First-principles data

Calculations on a Si vacancy with added 2 H near the interface of SiO2 on 4H-SiC(11-20) (2.3 Å deep in the 4H-SiC, measured from interface 1) with DFT-r2SCAN (remark: one site in one model; not checked against measurements) yield a binding energy (positive if bound) relative to 2 separate atoms of interstitial H 6.8 Å into the 4H-SiC (Fermi level at the CBM of 4H-SiC) of 6.10 eV.